tetragonal NbSe2F (space group P4/mmm) by DFT-PBE (remark: doubtful: it includes the strain energy of another functional's geometry) -> formation energy -1.15 eV per atom
GeHf2O6 (space group C222), +1.5% biaxial strain in the (100) plane, other dimensions held by DFT-PBE (remark: without LO-TO splitting) -> highest zone-center phonon frequency 926 cm⁻¹
cubic FeNdS3 (space group Pm-3m) by DFT-PBEsol -> density of states within about 0.2 eV of the Fermi level 2.181 states/eV per atom, spin polarisation near the Fermi level 37.22 %, largest spin moment on one atom 3.114 μB
orthorhombic MoW2O9 (space group Cmmm) by PW91 -> volume 14.1 Å³ per atom